r²SCAN predicts that Cu$_3$Si$_2$Sr (P6/mmm, No. 191) has a mass density of 5.77 g/cm³, an energy relative to competing phases of 184 meV per atom, a cohesion energy of 3.95 eV/atom and a DOS at E$_F$ of 0.36 per eV per atom.
r²SCAN predicts that Li$_5$O$_4$Sc (Pbca, No. 61) has a mass density of 2.38 g/cm³, an energy relative to competing phases of 69 meV per atom and a cohesion energy of 4.74 eV/atom.
vdW-DF3-opt2 gives 1T-TiTe2 (P-3m1) a mass density of 6.38 g/cm³, an energy relative to competing phases of -27 meV per atom and a DOS at E$_F$ of 0.52 per eV per atom. As measured, TiTe2 (P-3m1) has a density of 6.28 g/cm³.
r2SCAN+rVV10 predicts that KAg2PS4 (I-42m) has a mass density of 3.89 g/cm³, an energy relative to competing phases of -22 meV per atom and a cohesion energy of 3.48 eV/atom.